HfSnO4 (#65), (100) surface, 13.7 Å thin film; GGA-PBE; IP: 7.48 eV
HfO2 (#29), (100) surface, 10.6 Å thin film; DFT-LDA; IP: 7.25 eV
Al2AsBi (#160), (11-20) surface, 8.6 Å thin film; GGA-PBEsol; IP: 4.56 eV
4H-Ge (P63/mmc), (0001) surface, 6.7 Å film, hydrogen-capped; RPBE; IP: 4.66 eV
PbSb2Te4 (R-3m), sheet, 1 layer; HSE06 hybrid DFT; IP: 5.41 eV
wurtzite GaAs (P63mc), (10-10) surface, 17.5 Å film; GGA-PBEsol; IP: 4.90 eV [experiment: GaAs (F-43m): ionisation energy 5.5 eV (sum of gap and electron affinity)]
rutile GeO2 (#136), (100) surface, 4.5 Å thin film; RPBE; IP: 8.46 eV
SnSi5 (#44), (010) surface, slab thickness 5.9 Å, H-passivated; GGA-PBEsol; IP: 4.34 eV
wurtzite CdTe, (10-10) surface, 12.1 Å thin film; HSE06@PBE; IP: 5.73 eV [experiment: CdTe (phase not stated): ionisation energy 5.78 eV (photothreshold)]
ordered ZnS0.5Se0.5 (#186), (10-10) surface, 3.4 Å thin film; HSEsol; IP: 6.49 eV
Ta2O5 (Pmmn), (100) surface, 9.6 Å film; HSE06@PBE; IP: 7.31 eV
1T-SnSe2 (P-3m1), sheet, 3 layers; PBE+D3(BJ); IP: 5.90 eV